{"compound": "Ru1 S8 Ta4", "space_group": "P-3m1", "method": "PBE", "mean density of states in a window of roughly ±0.4 eV centred on EF [states/eV per atom]": 0.495}